Calculations on ordered ReS0.4Se0.8Te0.8 [P3m1] with r2SCAN+rVV10 yield a formation energy of 0.06 eV per atom.
Calculations on LiPAsN [I2_12_12_1] with r²SCAN yield a formation energy of -0.40 eV per atom.